InGaZnO$_4$ (amorphous, low density, 4.75 g/cm³), Zn atom (bonded to 4 O; 3.07 Å from the defect) at an O vacancy holding two H (charge 0; as two H on metals; the missing O was bonded to 1 In, 1 Ga and 1 Zn; nearest metals Ga at 2.0 Å, Zn at 2.2 Å, In at 2.2 Å, Ga at 3.0 Å and Zn at 3.7 Å)
functional: LAK on r2SCAN geometries
remark: such values missed their lab check; a learned potential made the glass
⁶⁷Zn C_Q: 29.0 MHz